{"compound": "SnMgP", "system": "slab cut parallel to the (10-11) plane, roughly 8 angstroms thick, using the ordered phase's crystallographic axes, outermost tin atoms replaced by germanium", "method": "DFT-r2SCAN", "density of states within about 0.2 eV of the Fermi energy [states/eV per atom]": 0.392}
{"compound": "tetragonal GaRu4Sc5", "space_group": "P4/mmm", "system": "neutral missing Sc atom (site 3 of 3), 40-atom supercell, referenced to the pure elements", "method": "DFT-PBEsol", "ΔE_f [eV]": 3.4}
{"compound": "rhombohedral SnCd4S4Se", "space_group": "R3m", "method": "DFT-PBEsol", "min. optical phonon freq. at Γ (imag. as negative) [cm^-1]": 46.23}
{"compound": "orthorhombic Al3Zn4AgY2", "space_group": "C222", "system": "Cd incorporated on the Zn sublattice (site 2 of 3), substitution level 1/12", "method": "DFT-HSE06", "remark": "doubtful", "density of states within about 0.4 eV of the Fermi energy [states/eV per atom]": 0.310}